DFT results

[r2SCAN meta-GGA] yttrium monotelluride (P63/mmc): magnetic moment per atom = 0.0 μB/atom